[HSE06] YInN2(001) slab in #141, 4.6 Å slab (remark: doubtful: the step to a band edge, which was taken from another method's bands, may not hold here): calculated band gap = 0.3 eV
[PBE] La2SbBi in R-3m, (11-20) surface, 4.6 Å film: calculated band gap = 0.7 eV
[LAK] Rh in #63: calculated band gap = 0.0 eV [lab value: Rh (phase not stated): band gap = 0 eV (a metal, no gap)]
[LDA] Cu2InAlSe4 in P-3m1, (11-20) surface, 9.9 Å film: calculated band gap = 0.6 eV